According to r2SCAN, Si on Ga's site with added H near the interface of Al2O3 on GaN(0001) (at a depth of 3.5 Å in GaN, measured from interface 1 between its Ga face (0001) and Al2O3) (remark: one site in one model; the passivant doesn't stay bonded at the defect; its depth differs with its charge; the same calculation in HSE06 missed its lab check) has a transition level above valence band of GaN (+2/0) of 2.00 eV.